Crystal & Symmetry & Case & Theory & Bulk modulus [GPa] \\
\hline
ZnHgS2 & P21/m & - & rev-vdW-DF2 & 18 \\
Ta$_4$Ru$_5$ & I4/mmm, tetragonal & - & PET-OMat-S (machine-learned potential) & 234 \\
Cu$_2$Mo$_2$O$_7$ & P$\bar{1}$, triclinic & - & r2SCAN & 74 \\
Ba2Ni2Pd2Sb3 & I-4m2 & on the lattice of Ba2Pt2Pd2Sb3 & PET-OMat-S (machine-learned potential) & 49 \\
Mg2ZrGeO6 & R3 & - & r2SCAN & 193 \\
LaHfP$_2$ & R$\bar{3}$m, rhombohedral & - & PBEsol & 113 \\
CuCo$_4$NiGa$_2$ & R$\bar{3}$m, rhombohedral & - & SevenNet-l3i5 (machine-learned potential) & 180 \\
Pd$_3$Al$_5$ & Pmmm, orthorhombic & - & PBEsol & 145 \\
In$_5$AlP$_6$ & Pm, monoclinic & - & PET-MAD-S 1.6 (machine-learned potential) & 67 \\
CdH$_2$ & Pbcn, orthorhombic & - & PBEsol & 58 \\
MgGa6Al & P4/mmm & - & PET-OMat-S (machine-learned potential) & 47 \\
ScIn$_3$S$_6$ & R$\bar{3}$, rhombohedral & - & PET-MAD-S 1.6 (machine-learned potential) & 81 \\
Ru$_2$Te & P6$_3$/mmc, hexagonal & - & PBEsol & 193 \\
Ru$_3$Ni$_3$GeSi$_5$ & P4mm, tetragonal & - & PBEsol & 207 \\
Zr2Ta2NbRu & C2/m & - & PET-OMat-S (machine-learned potential) & 162 \\
Fe$_5$Ni$_6$Sn & C2/m, monoclinic & - & MACE-MPA-0 (machine-learned potential) & 165 \\